Computed values

spinel manganese ferrite (space group Fd$\bar{3}$m); r2SCAN+U+rVV10; theoretical density: 4.97 g/cm3; formation energy with respect to competing phases: -38 meV atom⁻¹ [experimental value: density = 4.997 g/cm³ (single crystal, X-ray density)]